DFT results

Sn2SSe (Amm2); rev-vdW-DF2; density: 5.679 g/cc; mean NN distance: 2.670 Å; lattice parameter a: 4.195 Å; cell length b: 4.185 Å; lattice constant c: 11.61 Å; mean Sn-site bond distance (CN = 5): 2.911 Å
ScAlSi2O7 (C2); PBE; density: 3.373 g/cc; mean NN distance: 1.706 Å; lattice parameter a: 6.345 Å; cell length b: 8.227 Å; lattice constant c: 4.634 Å; β (conventional cell): 102.2 degrees